| formula | system | functional | remark | incorporation energy relative to the isolated gas species (negative if bound) [eV] | zero-point energy correction to the solution energy [eV] |
|---|---|---|---|---|---|
| amorphous In2O3 | one H2 molecule, at one cell's lowest site, centred 2.08 Å from the nearest atom of the undisturbed glass, closest contact H to O 1.89 Å | r2SCAN+rVV10 | not checked against measurements; a learned potential made the glass; for the intact gas, which may also react with the glass | 0.36 | 0.17 |